Formula	Space group	Theory	Remark	Theoretical electronic band gap [eV]	experiment
MnScInTe$_3$	P2$_1$/m	HSE06	-	0.85	-
NaLaNb$_4$O$_{12}$	I4/mmm	HSE06	-	2.83	-
Tl2Ni(SO4)2·6H2O	P21/c	HSE06	-	5.89	-
rhombohedral LaAlO$_3$	-	HSE06	-	5.31	band gap 5.6 eV (perovskite)
PbMgFe$_2$O$_6$	R3	HSE06	-	2.46	-
LiMnPaSe4	Imma	HSE06	-	1.75	-
Na6Mo10O33	P-1	HSE06	-	4.39	-
Ra$_2$ThO$_4$	Pbam	HSE06	-	4.14	-
PrTbH$_2$I$_4$	P$\bar{6}$m2	r²SCAN+rVV10	4f levels left out	3.08	-
SrIr$_2$P$_2$	P3$_2$21	HSE06	-	0.62	-
TaRh5In4	P4/mmm	r²SCAN	-	0.00	-
Tl$_3$Fe$_2$Cl$_8$	P$\bar{1}$	r²SCAN+U+rVV10	-	0.00	-